UYS4 (C2/m); r2SCAN+rVV10; field gradient Vzz (Y) 5.01 ×10²¹ V/m²; field gradient's asymmetry (Y) 0.12